Computed values

Compound & Symmetry & Case & experiment & Functional & Remark & Calculated band gap [eV] \\
\hline
ordered Cd$_{0.75}$Hg$_{0.25}$Te & P$\bar{4}$3m, #215 & - & Cd0.75Hg0.25Te (alloy, F-43m): optical gap = 1.03 eV (film, electrodeposited, annealed at 300 C, optical absorption) & PBE+D3 & - & 0.3 \\
Zn12SeSTe10 & P1 & - & - & HSE06@PBE & - & 2.0 \\
ordered NaCl$_{0.5}$Br$_{0.5}$ & R$\bar{3}$m, #166 & - & - & LDA & - & 4.2 \\
GaLuO$_3$ (001) & C2/m, #12 & 6.0 Å film & - & HSE06 & - & 3.6 \\
ordered InSe$_{0.5}$S$_{0.5}$ (100) & Pmn2$_1$, #31 & 8.2 Å film & - & HSE06@PBE & - & 2.0 \\
GaO$_3$Sc & R3c, #161 & - & - & PBEsol & - & 3.9 \\
ordered SrTe$_{0.5}$Se$_{0.5}$ & P4/mmm, #123 & - & - & GW (G0W0 from PBE) & - & 2.9 \\
Al$_3$AsP$_2$ (010) & Imm2, #44 & 5.9 Å film & - & HSE06@PBE & - & 0.9 \\
C$_2$WZr (11$\bar{2}$0) & P$\bar{6}$m2, #187 & 7.6 Å film & - & PBEsol & - & 0.0 \\
Pb2SO & - & sheet & - & PBEsol & - & 1.3 \\
Cl$_6$LaY & P$\bar{6}$, #174 & - & - & GW (G0W0 from PBE) & doubtful & 8.3 \\
InO$_3$Sc & C2/m, #12 & - & - & PBE0 & - & 5.3 \\
Br$_6$PbZr & P312, #149 & ultrathin sheet, 2 layers & - & HSE06@PBE & - & 4.0 \\
wurtzite MgSe (10$\bar{1}$0) & - & 7.3 Å film & bulk MgSe (zinc blende, F-43m): band gap = 4.05 eV (300 K) & PBE+D3(BJ) & - & 2.8 \\
Pb2SnSSe2 & P3m1 & - & - & HSE06 & - & 0.6 \\
ordered Si$_{0.5}$Ge$_{0.5}$ (100) & Pmma, #51 & 4.0 Å film, hydrogen-capped & Si0.5Ge0.5 (alloy, amorphous): optical gap = 1.43 eV (film, hydrogenated a-Si,Ge:H, about 50 at.% Ge, magnetron sputtered, Tauc plot) & HSE06@PBE & - & 2.8 \\